Relaxed structures from a DFT study of the aqueous equilibrium [Co(SO4)(H2O)5]⁺ + SO4²⁻ ⇌ [Co(SO4)2(H2O)4]⁻ + H2O; ligand, in any protonation state: sulfate

They can include metastable forms and fragments. Learned potentials proposed many of the starting structures.

A dissolved species (1 Co, 8 H, 12 O and 2 S atoms, charge -1, singlet), relaxed in B3LYP-D4 in a continuum of water:
23
pbc="F F F"
Co 0 0.001 0
O 1.739 0.792 0.117
S 2.729 0.544 1.274
O 2.054 0.98 2.52
O 2.989 -0.915 1.318
O 3.924 1.318 0.981
O -1.74 -0.79 -0.115
S -2.728 -0.546 -1.275
O -2.986 0.914 -1.326
O -3.924 -1.316 -0.979
O -2.051 -0.988 -2.518
O 0.626 -1.726 0.589
O 0.409 -0.489 -1.815
O -0.627 1.728 -0.588
O -0.409 0.491 1.816
H 0.601 -2.367 -0.142
H 1.591 -1.633 0.862
H 0.839 0.24 -2.294
H -0.452 -0.697 -2.293
H -1.59 1.633 -0.865
H -0.606 2.367 0.145
H 0.453 0.694 2.295
H -0.842 -0.237 2.294

A dissolved species (1 Co, 6 H, 11 O and 2 S atoms, charge -1, singlet), relaxed in B3LYP-D4 in a continuum of water:
20
pbc="F F F"
Co -0.143 -0.354 -0.13
O -2.054 -0.5 -0.041
S -2.063 -2.036 0.135
O -0.53 -2.221 0.133
O -2.627 -2.401 1.418
O -2.674 -2.693 -0.999
O -0.128 1.521 -0.5
S 0.911 2.498 0.091
O 0.575 3.824 -0.398
O 2.246 2.04 -0.361
O 0.807 2.387 1.567
O -0.204 -0.625 -2.048
O 1.785 -0.533 -0.204
O -0.049 -0.062 1.769
H 0.028 0.208 -2.498
H 0.449 -1.283 -2.347
H 2.147 -0.933 0.606
H 2.188 0.385 -0.276
H -0.928 -0.111 2.184
H 0.265 0.889 1.899

A dissolved species (1 Co, 8 H, 12 O and 2 S atoms, charge -1, singlet), relaxed in B3LYP-D4 in a continuum of water:
23
pbc="F F F"
Co 0.328 -0.117 -0.245
O -0.751 1.333 -0.854
S -2.107 1.163 -1.577
O -2.6 2.501 -1.851
O -2.988 0.396 -0.668
O -1.844 0.386 -2.813
O 0.623 0.907 1.338
S 0.707 0.307 2.759
O 0.91 1.421 3.67
O -0.564 -0.413 3.002
O 1.844 -0.646 2.761
O -1.15 -1.061 0.522
O 1.832 0.795 -1.068
O 0.068 -1.12 -1.886
O 1.561 -1.497 0.321
H -1.114 -0.912 1.512
H -0.641 -0.657 -2.43
H 1.521 1.651 -1.418
H 1.155 -2.38 0.275
H -1.988 -0.621 0.195
H 1.806 -1.341 1.285
H 2.513 1.014 -0.406
H 0.879 -1.108 -2.424

A dissolved species (1 Co, 8 H, 12 O and 2 S atoms, charge -1, singlet), relaxed in B3LYP-D4 in a continuum of water:
23
pbc="F F F"
Co 0.09 0.352 0.139
O 1.084 -0.274 -1.363
S 2.124 -1.416 -1.303
O 3.178 -0.993 -0.349
O 1.422 -2.615 -0.79
O 2.628 -1.588 -2.654
O -1.43 0.422 -1.021
S -2.863 0.031 -0.603
O -3.246 0.922 0.521
O -3.705 0.215 -1.773
O -2.816 -1.377 -0.144
O -0.896 1.149 1.6
O 0.526 2.151 -0.459
O 1.644 0.302 1.302
O -0.349 -1.412 0.737
H -0.801 0.634 2.42
H -1.877 1.15 1.367
H 1.372 2.164 -0.942
H 0.62 2.786 0.274
H 2.399 -0.14 0.804
H 1.956 1.191 1.545
H 0.233 -2.053 0.232
H -1.294 -1.601 0.461

A dissolved species (1 Co, 8 H, 12 O and 2 S atoms, charge -1, singlet), relaxed in B3LYP-D4 in a continuum of water:
23
pbc="F F F"
Co 0.045 -0.197 -0.18
O -0.043 1.702 -0.02
S -0.659 2.634 -1.089
O -2.076 2.233 -1.247
O -0.509 3.991 -0.594
O 0.085 2.397 -2.35
O -0.735 -0.279 1.565
S -0.253 -1.232 2.678
O -0.432 -2.616 2.177
O 1.188 -0.951 2.892
O -1.061 -0.951 3.852
O 0.76 -0.086 -1.977
O 1.828 -0.087 0.53
O -1.741 -0.337 -0.898
O 0.176 -2.124 -0.309
H 1.783 -0.384 1.494
H -0.043 -2.526 0.588
H -1.746 -0.82 -1.743
H 1.72 -0.244 -1.981
H 2.091 0.851 0.545
H -2.076 0.59 -1.098
H 0.622 0.857 -2.302
H 1.075 -2.42 -0.534

A dissolved species (1 Co, 6 H, 11 O and 2 S atoms, charge -1, singlet), relaxed in B3LYP-D4 in a continuum of water:
20
pbc="F F F"
Co -0.075 0.079 0.395
O -1.977 0.11 0.647
S -2.046 -1.295 1.285
O -0.529 -1.578 1.248
O -2.776 -2.22 0.446
O -2.526 -1.219 2.649
O -0.33 -0.744 -1.302
S 0.53 -0.454 -2.552
O 0.006 -1.29 -3.618
O 0.401 0.994 -2.844
O 1.932 -0.786 -2.203
O 1.831 -0.253 0.34
O 0.214 0.942 2.121
O 0.042 1.837 -0.406
H 2.356 0.53 0.585
H 2.085 -0.482 -0.606
H 0.447 0.314 2.828
H -0.568 1.428 2.44
H 0.198 1.727 -1.393
H 0.788 2.358 -0.061

A dissolved species (1 Co, 8 H, 12 O and 2 S atoms, charge -1, singlet), relaxed in B3LYP-D4 in a continuum of water:
23
pbc="F F F"
Co 0.053 -0.12 -0.122
O -0.085 1.783 0.025
S -0.544 2.711 -1.118
O -1.909 2.281 -1.504
O -0.506 4.067 -0.599
O 0.395 2.508 -2.249
O -0.709 -0.193 1.632
S -0.216 -1.127 2.756
O -0.345 -2.518 2.255
O 1.211 -0.8 2.997
O -1.054 -0.87 3.914
O 0.847 -0.02 -1.883
O 1.832 0.028 0.605
O -1.742 -0.231 -0.821
O 0.148 -2.047 -0.25
H 2.469 -0.542 0.139
H -0.031 -2.434 0.664
H -1.813 -0.854 -1.565
H 0.771 0.93 -2.213
H 1.808 -0.28 1.562
H -1.997 0.676 -1.173
H 0.391 -0.581 -2.535
H 1.027 -2.368 -0.517

A dissolved species (1 Co, 8 H, 12 O and 2 S atoms, charge -1, singlet), relaxed in B3LYP-D4 in a continuum of water:
23
pbc="F F F"
Co 0.346 -0.111 0.131
O -2.611 0.278 3.161
S -1.583 0.847 2.307
O -1.031 -0.308 1.445
O -0.442 1.397 3.081
O -2.108 1.873 1.376
O -1.561 0.025 -2.661
S -0.85 -1.254 -2.438
O -0.613 -1.383 -0.916
O 0.486 -1.215 -3.082
O -1.631 -2.413 -2.836
O 1.748 0.065 -1.2
O 1.24 -1.632 0.951
O 1.391 1.041 1.279
O -0.53 1.392 -0.667
H 2.583 -0.341 -0.911
H 1.46 -0.43 -2.028
H 2.132 -1.419 1.279
H 1.35 -2.359 0.312
H 0.831 1.301 2.076
H 1.636 1.868 0.828
H -1.025 1.058 -1.471
H -1.218 1.72 -0.017

A dissolved species (1 Co, 8 H, 12 O and 2 S atoms, charge -1, quintet), relaxed in B3LYP-D4 in a continuum of water:
23
pbc="F F F"
Co -0.6 -0.866 -0.271
O -0.559 1.126 0.382
S 0.183 1.878 1.433
O -0.586 2.994 1.929
O 1.419 2.522 0.718
O 0.682 0.962 2.458
O 1.367 -0.971 -0.313
S 2.47 -0.302 -1.13
O 2.994 0.819 -0.303
O 1.877 0.218 -2.381
O 3.512 -1.291 -1.378
O -0.732 0.037 -2.157
O -0.999 -2.524 -0.857
O -0.391 -1.416 1.76
O -2.696 -0.486 0.013
H -1.911 -2.709 -1.141
H 0.218 0.207 -2.41
H -2.803 0.377 0.449
H 0.047 -0.656 2.216
H -3.133 -1.128 0.598
H 2.049 1.816 0.299
H -1.156 0.909 -2.107
H -1.254 -1.518 2.194

A dissolved species (1 Co, 4 H, 10 O and 2 S atoms, charge -1, quintet), relaxed in B3LYP-D4 in a continuum of water:
17
pbc="F F F"
Co 0.068 -0.003 -0.121
O 1.261 -0.01 1.394
S 0.975 1.417 1.974
O -0.03 1.865 0.941
O 2.194 2.199 1.933
O 0.389 1.283 3.293
O 0.041 -1.862 -0.758
S -1.2 -2.317 0.057
O -1.533 -0.974 0.708
O -0.811 -3.304 1.043
O -2.255 -2.742 -0.841
O 1.471 0.508 -1.538
O -1.232 0.928 -1.435
H -2.171 0.842 -1.198
H 1.659 1.457 -1.642
H 2.334 0.068 -1.447
H -1.16 0.643 -2.363

A dissolved species (1 Co, 6 H, 11 O and 2 S atoms, charge -1, quintet), relaxed in B3LYP-D4 in a continuum of water:
20
pbc="F F F"
Co -0.505 -0.255 -0.885
O 0.974 -0.484 0.626
S 1.015 -0.094 2.061
O 1.698 1.325 2.099
O 1.88 -0.949 2.838
O -0.339 0.041 2.594
O 0.823 1.039 -1.783
S 0.357 2.271 -1.018
O -0.8 1.681 -0.225
O 1.406 2.71 -0.08
O -0.066 3.331 -1.909
O -1.798 -1.05 0.57
O -1.732 -0.414 -2.183
O 0.459 -2.052 -1.463
H 1.546 1.868 1.252
H -1.756 -2.02 0.628
H -1.48 -0.717 1.443
H -2.464 -1.045 -2.067
H 0.934 -2.448 -0.712
H -0.149 -2.738 -1.786

A dissolved species (1 Co, 8 H, 12 O and 2 S atoms, charge -1, quintet), relaxed in B3LYP-D4 in a continuum of water:
23
pbc="F F F"
Co -0.027 -0.161 -0.088
O 0.823 1.689 -0.569
S 0.781 2.299 -1.931
O -0.599 2.433 -2.39
O 1.496 1.244 -2.866
O 1.572 3.5 -2.017
O -0.631 0.473 1.608
S -0.631 -0.157 3.028
O -1.229 0.814 3.928
O -1.419 -1.401 2.918
O 0.781 -0.443 3.349
O 1.795 -0.681 0.875
O -1.854 0.492 -0.915
O -0.941 -2.022 0.352
O 0.609 -0.853 -1.688
H -1.654 1.211 -1.56
H 1.196 0.312 -2.571
H 2.073 -1.586 0.659
H 1.629 -0.672 1.853
H -2.31 -0.204 -1.416
H -1.207 -1.999 1.31
H -0.323 -2.766 0.267
H 0.071 -1.525 -2.138

A dissolved species (1 Co, 8 H, 12 O and 2 S atoms, charge -1, quintet), relaxed in B3LYP-D4 in a continuum of water:
23
pbc="F F F"
Co 0.014 -0.019 -0.021
O -0.017 1.886 -0.17
S -0.568 2.82 -1.286
O -1.993 2.477 -1.455
O -0.366 4.183 -0.827
O 0.21 2.494 -2.496
O -0.707 -0.387 1.714
S -0.181 -1.283 2.872
O -0.139 -2.653 2.326
O 1.171 -0.795 3.204
O -1.121 -1.136 3.971
O 0.884 -0.043 -1.937
O 1.926 0.069 0.791
O -1.9 -0.116 -0.833
O 0.158 -2.099 -0.278
H 2.557 -0.53 0.359
H 0.085 -2.526 0.616
H -1.955 -0.69 -1.616
H 0.734 0.848 -2.352
H 1.879 -0.211 1.745
H -2.161 0.795 -1.135
H 0.484 -0.692 -2.539
H 1.006 -2.393 -0.652

A dissolved species (1 Co, 6 H, 11 O and 2 S atoms, charge -1, quintet), relaxed in B3LYP-D4 in a continuum of water:
20
pbc="F F F"
Co 0.162 -0.3 -0.065
O 1.854 -0.703 -1.093
S 1.204 -1.704 -2.062
O -0.21 -1.714 -1.457
O 1.822 -3.011 -1.941
O 1.183 -1.174 -3.413
O -0.424 1.227 -0.952
S -1.162 2.52 -0.443
O -1.345 3.363 -1.609
O -2.425 2.044 0.14
O -0.271 3.107 0.569
O 0.648 -1.809 1.341
O -1.697 -0.447 0.889
O 1.069 0.911 1.382
H 0.235 -2.669 1.154
H 0.714 1.83 1.267
H -2.184 0.401 0.728
H 0.853 0.652 2.294
H -1.628 -0.537 1.854
H 1.601 -1.987 1.418

A dissolved species (1 Co, 8 H, 12 O and 2 S atoms, charge -1, quintet), relaxed in B3LYP-D4 in a continuum of water:
23
pbc="F F F"
Co 0.138 -0.375 -0.078
O 0.417 0.333 1.676
S 1.361 1.436 2.224
O 1.002 2.678 1.514
O 1.138 1.517 3.658
O 2.731 1.002 1.88
O -1.942 -0.337 0.109
S -2.872 0.124 -0.965
O -2.597 -0.853 -2.179
O -4.255 -0.072 -0.611
O -2.529 1.474 -1.4
O 0.17 1.607 -0.82
O -0.071 -1.083 -1.771
O 0.097 -2.282 0.869
O 2.245 -0.461 -0.318
H 0.411 2.207 -0.07
H 0.648 -0.991 -2.417
H 2.641 0.018 0.458
H 0.78 -2.367 1.556
H -0.753 1.828 -1.075
H 0.259 -3.015 0.251
H -1.591 -1.015 -2.227
H 2.572 -1.374 -0.264

A dissolved species with 12 outer waters (1 Co, 32 H, 24 O and 2 S atoms, charge -1, singlet), relaxed in B3LYP-D4 in a continuum of water:
59
pbc="F F F"
Co 0.133 -0.082 -0.246
O 1.809 0.408 0.511
S 2.37 -0.062 1.853
O 1.425 0.343 2.915
O 2.485 -1.537 1.811
O 3.675 0.593 1.974
O -1.56 -0.548 -0.976
S -2.053 -0.255 -2.392
O -2.112 1.216 -2.559
O -3.388 -0.867 -2.462
O -1.107 -0.852 -3.348
O 0.133 -1.853 0.525
O 1.093 -0.765 -1.777
O 0.14 1.652 -1.067
O -0.78 0.635 1.283
H 0.043 -2.554 -0.205
H 0.98 -2.019 1.006
H 1.779 -0.084 -2.091
H 0.45 -0.894 -2.519
H -0.693 1.804 -1.569
H 0.284 2.418 -0.419
H -0.195 0.558 2.071
H -1.677 0.198 1.503
O 0.601 3.632 0.547
H 0.632 4.472 0.066
H 1.488 3.549 0.988
O 4.849 0.004 -0.738
H 4.458 -0.898 -0.792
H 4.608 0.31 0.157
O -3.052 -3.385 -1.23
H -3.648 -4.071 -1.567
H -3.301 -2.556 -1.694
O -3.079 -0.391 1.882
H -3.722 -0.165 1.164
H -2.934 -1.364 1.79
O -3.553 2.715 -0.689
H -2.939 2.889 0.041
H -3.009 2.254 -1.365
O -0.305 -3.668 -1.277
H -1.289 -3.624 -1.356
H 0.033 -3.399 -2.145
O -2.372 -3.012 1.476
H -2.689 -3.189 0.563
H -1.456 -2.705 1.343
O -4.821 0.277 -0.162
H -4.498 1.199 -0.293
H -4.474 -0.2 -0.941
O 1.674 2.763 4.275
H 1.523 1.887 3.854
H 0.792 3.161 4.344
O 3.346 -2.389 -0.777
H 3.126 -2.269 0.169
H 2.564 -2.025 -1.232
O 2.964 3.433 1.899
H 2.558 3.367 2.794
H 3.365 2.551 1.776
O 2.96 0.898 -2.517
H 2.683 1.803 -2.307
H 3.682 0.688 -1.87

A dissolved species with 12 outer waters (1 Co, 32 H, 24 O and 2 S atoms, charge -1, singlet), relaxed in B3LYP-D4 in a continuum of water:
59
pbc="F F F"
Co -0.358 -0.685 -0.758
O 1.045 -0.701 0.544
S 0.961 -1.312 1.939
O -0.106 -0.611 2.684
O 0.647 -2.747 1.794
O 2.283 -1.095 2.545
O -1.705 -0.735 -2.108
S -1.892 0.309 -3.211
O -2.207 1.599 -2.56
O -2.99 -0.172 -4.047
O -0.616 0.401 -3.955
O -0.404 -2.611 -0.77
O 1.021 -0.739 -2.102
O -0.223 1.232 -0.73
O -1.789 -0.677 0.528
H -1.343 -2.969 -0.906
H -0.109 -2.925 0.115
H 1.811 -0.163 -1.844
H 0.638 -0.336 -2.92
H -0.961 1.647 -1.232
H -0.236 1.591 0.218
H -1.445 -0.537 1.44
H -2.465 0.06 0.332
O -2.645 3.245 1.53
H -3.082 3.298 2.393
H -1.741 2.892 1.715
O -2.781 -3.621 -1.139
H -3.377 -3.345 -0.426
H -3.201 -3.281 -1.972
O -0.578 0.679 -6.734
H -0.582 0.597 -5.756
H 0.229 1.175 -6.934
O 3.726 0.85 1.165
H 4.669 0.813 1.386
H 3.306 0.116 1.667
O 3.123 0.719 -1.515
H 2.957 1.639 -1.77
H 3.339 0.755 -0.55
O -3.953 -2.728 -3.436
H -3.738 -3.303 -4.187
H -3.606 -1.843 -3.686
O -0.184 2.077 1.737
H 0.719 2.48 1.888
H -0.179 1.232 2.233
O -3.507 1.182 -0.049
H -3.263 1.96 0.514
H -3.227 1.425 -0.955
O 2.276 3.047 2.121
H 2.379 3 3.102
H 2.842 2.319 1.776
O 2.576 -4.328 0.442
H 2.368 -4.152 -0.488
H 1.923 -3.791 0.938
O 2.613 0.063 5.054
H 1.954 -0.325 5.649
H 2.448 -0.359 4.182
O 2.488 2.792 4.861
H 2.487 1.807 4.968
H 1.666 3.091 5.278
